First-principles data

monoclinic Al5 Cu2 Ir1 Ni2 (Cm, #8) | DFT-PBEsol | mean distance from Cu to its 10 nearest neighbours: 2.555 Å